Compound  Space group  System  Method  Remark  Orientationally averaged effective hole mass (harmonic average) [m₀]  Maximum local spin moment [μB]
monoclinic ReTl₂Br₆  C2/m, #12  2D sheet, layer number N = 1  HSE06  not the ground state  1.171  2.626